DFT results

We ran DFT-PBEsol on MgRuPdIn (F-43m) (-0.8% biaxial strain in the (111) plane) and found that its N(E) within ~0.2 eV of E$_F$ is 0.417 states/eV per atom, its avg. Fermi velocity v$_F$ is 5.556 10⁵ m/s, its strain energy is 1.926 meV per atom and its average in-plane normal stress (+ tensile, − compressive) is -2.498 GPa. We ran DFT-r2SCAN on Hg3Be2Se5 (R3m) (remark: without LO-TO splitting) and found that its highest optical phonon frequency at Γ is 556 cm⁻¹.